Cu<sub>4</sub>Sn<sub>2</sub>S<sub>2</sub>Te<sub>3</sub>Se (space group P1) by GGA-PBEsol → density of states within about 0.4 eV of the Fermi energy 0.320 states/eV per atom, highest Γ-point phonon frequency of the simulation cell 301.0 1/cm, enthalpy of mixing ΔH<sub>mix</sub> from the Cmc21 end members Cu<sub>2</sub>SnSSe<sub>2</sub> and Cu<sub>2</sub>SnSTe<sub>2</sub> 4.942 meV atom⁻¹
HfZn<sub>5</sub> (space group Cmmm) by HSE → formation energy per atom -0.1 eV per atom